DFT results

Ag2SnPbBr6 (Cm), +1% biaxial strain in the (001) plane by PBEsol (remark: without LO-TO splitting) -> highest zone-center phonon frequency 159 cm-1
MgZn3S4 (Pmm2) by PBEsol (remark: without LO-TO splitting) -> highest zone-center phonon frequency 372 cm-1